First-principles data

Within DFT-HSE06, LaRu2GeP (I4mm) (+2% biaxial strain in the (001) plane, other dimensions held) is found to have an electronic density of states near the Fermi level (within about 0.2 eV) of 0.328 states/eV per atom, an energy relative to the unstrained structure of 16.92 meV atom⁻¹ and a direction-averaged in-plane stress σip (positive for tension) of 7.432 GPa. Within DFT-r2SCAN, TiPtCu2 (Cmcm) is found to have an electronic density of states near the Fermi level (within about 0.2 eV) of 0.793 states/eV per atom. Ti4TaV3Mn2 (Amm2) (uniaxial strain ∥ [100]: +2%) was studied in DFT (LDA), where its electronic density of states near the Fermi level (within about 0.2 eV) equals 1.459 states/eV per atom. CGe2Si5 (P3m1) (+0.75% shear strain between [11-20] and [1-100]) was studied in DFT-r2SCAN, where its electronic density of states near the Fermi level (within about 0.2 eV) equals 0.057 states/eV per atom, its energy relative to the unstrained structure equals 0.214 meV atom⁻¹ and its shear component of the stress tensor equals 0.486 GPa. Within DFT (LDA), LaHg3Al (I4mm) (-1% biaxial strain in the (001) plane) is found to have an electronic density of states near the Fermi level (within about 0.2 eV) of 0.398 states/eV per atom, an energy relative to the unstrained structure of 1.264 meV atom⁻¹ and a direction-averaged in-plane stress σip (positive for tension) of -0.912 GPa. CoPt (P4/nmm) (in the unit cell of RuPt) was studied in DFT-PBEsol, where its electronic density of states near the Fermi level (within about 0.2 eV) equals 1.075 states/eV per atom, its average Fermi velocity equals 3.649 10⁵ m/s, its spin polarization near the Fermi level equals -58.69 % and its maximum atom-resolved spin moment equals 1.940 μ_B. In the lab, unstrained CoPt (CuAuI type, P4/mmm) shows an ordered moment of 1.6 μB (for Co, ordered). Co4Si (I4/m) was studied in DFT-r2SCAN, where its electronic density of states near the Fermi level (within about 0.2 eV) equals 0.720 states/eV per atom, its spin polarization near the Fermi level equals -52.67 % and its maximum atom-resolved spin moment equals 1.673 μ_B. Within DFT (LDA), InBSb2 (P-4m2) (uniaxial strain ∥ [001]: +1.6%) is found to have an electronic density of states near the Fermi level (within about 0.2 eV) of 0.127 states/eV per atom, an energy relative to the unstrained structure of 1.728 meV atom⁻¹ and a uniaxial tensile stress (negative in compression) of 1.245 GPa. Within WC, RhNiSi4 (R-3m) is found to have an electronic density of states near the Fermi level (within about 0.2 eV) of 0.193 states/eV per atom. Within OFR2, TiMoC (Cm) is found to have an electronic density of states near the Fermi level (within about 0.2 eV) of 0.474 states/eV per atom. Ta4WCr (P4/mmm) was studied in LAK, where its electronic density of states near the Fermi level (within about 0.2 eV) equals 1.000 states/eV per atom. Within DFT-r2SCAN, LaFe2Ge2 (I4/mmm) (uniaxial strain ∥ [100]: -0.8%) is found to have an electronic density of states near the Fermi level (within about 0.2 eV) of 0.712 states/eV per atom, an energy relative to the unstrained structure of 0.602 meV atom⁻¹ and a uniaxial tensile stress (negative in compression) of -1.336 GPa. Within SCAN, La2Ir2Ag (Immm) is found to have an electronic density of states near the Fermi level (within about 0.2 eV) of 0.615 states/eV per atom. Within DFT-r2SCAN, Pd3InSnBi (R3) is found to have an electronic density of states near the Fermi level (within about 0.2 eV) of 0.366 states/eV per atom. Within TASK, CoNiTe2O2 (P4mm) (-1.2% (001) biaxial strain) is found to have an electronic density of states near the Fermi level (within about 0.2 eV) of 0.553 states/eV per atom, a spin polarization near the Fermi level of 2.73 % and a maximum atom-resolved spin moment of 2.317 μ_B. Within DFT-r2SCAN, ordered Hf0.5Zr1.5P (I4mm) is found to have an electronic density of states near the Fermi level (within about 0.2 eV) of 0.531 states/eV per atom, a direction-averaged ωp of 4.138 eV, a ħω_p,ab of 4.528 eV, a ħω_p,c of 3.219 eV, a product of resistivity and electron mean free path, averaged over directions of 14.54 10⁻¹⁶ Ω m² and a product of resistivity and electron mean free path in the ab plane of 12.48 10⁻¹⁶ Ω m². V4WRu (Cmmm) ((001) biaxial strain, ε∥ = -3%, ε⊥ = 0) was studied in MS-PBEl, where its electronic density of states near the Fermi level (within about 0.2 eV) equals 0.464 states/eV per atom. Within DFT (LDA), cubic tantalum(IV) carbide (uniaxial strain ∥ [111]: +3%) is found to have an electronic density of states near the Fermi level (within about 0.2 eV) of 0.311 states/eV per atom, an average Fermi velocity of 9.441 10⁵ m/s and a uniaxial tensile stress (negative in compression) of 13.62 GPa. ordered Ti0.5Hf0.5 (Pmma) was studied in DFT-HSE06, where its electronic density of states near the Fermi level (within about 0.2 eV) equals 0.556 states/eV per atom and its average Fermi velocity equals 4.395 10⁵ m/s. Within DFT-HSE06, Hf2B3C (Imm2) is found to have an electronic density of states near the Fermi level (within about 0.2 eV) of 0.243 states/eV per atom. Within WC, Pd2NiAl3 (P4/mmm) is found to have an electronic density of states near the Fermi level (within about 0.2 eV) of 0.362 states/eV per atom. GeSi7 (R3) (on the lattice of SnSi7) was studied in DFT-PBEsol, where its electronic density of states near the Fermi level (within about 0.2 eV) equals 0.145 states/eV per atom. CuRh2 (P-3m1) (on the lattice of IrRh2) was studied in DFT-PBEsol, where its electronic density of states near the Fermi level (within about 0.2 eV) equals 1.245 states/eV per atom, its average Fermi velocity equals 3.595 10⁵ m/s, its direction-averaged ωp equals 6.607 eV, its ħω_p,ab equals 6.915 eV, its ħω_p,c equals 5.946 eV and its product of resistivity and electron mean free path, averaged over directions equals 5.942 10⁻¹⁶ Ω m². Z-phase TaCrN (P4/nmm) was studied in DFT-HSE06, where its electronic density of states near the Fermi level (within about 0.2 eV) equals 0.271 states/eV per atom. Within DFT-HSE06, Hf3FeRh2 (P4/mmm) (remark: doubtful: the cell isn't fully relaxed) is found to have an electronic density of states near the Fermi level (within about 0.2 eV) of 0.424 states/eV per atom, a spin polarization near the Fermi level of 21.22 % and a maximum atom-resolved spin moment of 2.280 μ_B. Within SOGGA, RuPdP (F-43m) is found to have an electronic density of states near the Fermi level (within about 0.2 eV) of 0.379 states/eV per atom, an average Fermi velocity of 7.410 10⁵ m/s, a Voigt–Reuss–Hill shear modulus of 97.34 GPa, a polycrystalline Young's modulus (Hill) of 258.0 GPa, an elastic constant C11 of 483.9 GPa and an elastic constant C12 of 127.0 GPa. MnFe2Al3 (P4/mmm) was studied in AM05, where its electronic density of states near the Fermi level (within about 0.2 eV) equals 0.937 states/eV per atom, its spin polarization near the Fermi level equals -68.30 % and its maximum atom-resolved spin moment equals 2.147 μ_B. Within vdW-DF2, WPt (Pmma) is found to have an electronic density of states near the Fermi level (within about 0.2 eV) of 0.748 states/eV per atom and an average Fermi velocity of 3.680 10⁵ m/s. Within vdW-DF3-opt2, ordered YRh2Al0.5Ga1.5 (Amm2) is found to have an electronic density of states near the Fermi level (within about 0.2 eV) of 0.498 states/eV per atom. Within DFT-r2SCAN, SrGa2Si2 (P-3m1) is found to have an electronic density of states near the Fermi level (within about 0.2 eV) of 0.147 states/eV per atom, a ħω_p,c of 2.075 eV, a product of resistivity and electron mean free path, averaged over directions of 47.20 10⁻¹⁶ Ω m², a product of resistivity and electron mean free path in the ab plane of 41.28 10⁻¹⁶ Ω m² and a ρ × λ parallel to the c axis of 66.18 10⁻¹⁶ Ω m². Ta2CB (P-6m2) was studied in DFT (LDA), where its electronic density of states near the Fermi level (within about 0.2 eV) equals 0.254 states/eV per atom and its average Fermi velocity equals 6.022 10⁵ m/s. Within HISS, CaAuRuSi2 (I-4m2) is found to have an electronic density of states near the Fermi level (within about 0.2 eV) of 0.218 states/eV per atom, a Voigt–Reuss–Hill shear modulus of 91.70 GPa, a polycrystalline Young's modulus (Hill) of 225.3 GPa, an elastic constant C11 of 245.9 GPa, an elastic constant C12 of 105.7 GPa and an elastic constant C13 of 74.68 GPa.